* tungsten carbide [P-6m2], vacancy-assisted gallium migration, replacing carbon, with a carbon-site vacancy as its partner: optB86b-vdW on r2SCAN geometries (remark: the same calculation in r2SCAN missed its lab check) activation energy of diffusion at a fixed vacancy concentration 2.82 eV
* ditungsten carbide [P-31m], vacancy-assisted iridium migration, replacing tungsten, with a tungsten-site vacancy as its partner: PBEsol on r2SCAN geometries (remark: the same calculation in r2SCAN missed its lab check) activation energy of diffusion at a fixed vacancy concentration 2.49 eV
* molybdenum mononitride [Pnma], vacancy-assisted iron migration, on the Mo site, paired with a V_Mo, axes b < c < a: RPBE on r2SCAN geometries (remark: the same calculation in r2SCAN missed its lab check; the perfect host can distort, which makes this less sure) activation energy of diffusion at a fixed vacancy concentration 2.14 eV
* Nb2N [P-31m], K migration by the vacancy mechanism, on Nb's site, paired with a vacancy of Nb: PBEsol on r2SCAN geometries (remark: the same calculation in r2SCAN missed its lab check) activation energy of diffusion at a fixed vacancy concentration 3.00 eV
* niobium trialuminide [I4/mmm], vacancy-assisted scandium migration, replacing aluminum, with an aluminum-site vacancy as its partner: RPBE on r2SCAN geometries (remark: the same calculation in r2SCAN missed its lab check) activation energy of diffusion at a fixed vacancy concentration 1.14 eV
* ZrN [Fm-3m], Bi migration by the vacancy mechanism, on Zr's site, paired with a vacancy of Zr: optB86b-vdW on r2SCAN geometries (remark: the same calculation in r2SCAN missed its lab check) activation energy of diffusion at a fixed vacancy concentration 3.98 eV
* trinickel silicide [Pm-3m], vacancy-assisted niobium migration, replacing nickel, with a nickel-site vacancy as its partner: optB86b-vdW on r2SCAN geometries (remark: the same calculation in r2SCAN missed its lab check; an upper bound) activation energy of diffusion at a fixed vacancy concentration 0.60 eV
* ZrC [Fm-3m], Fe migration by the vacancy mechanism, on Zr's site, paired with a vacancy of Zr: PBEsol on r2SCAN geometries (remark: the same calculation in r2SCAN missed its lab check; a lower path may be missing) activation energy of diffusion at a fixed vacancy concentration 2.31 eV